YInFe2O6 (space group R32); GGA-PBEsol; near-Fermi-level density of states (DOS, window half-width ≈ 0.2 eV): 0.612 states/eV per atom; DOS spin polarization near EF: -55.50 %; largest atomic spin magnetic moment: 2.438 μB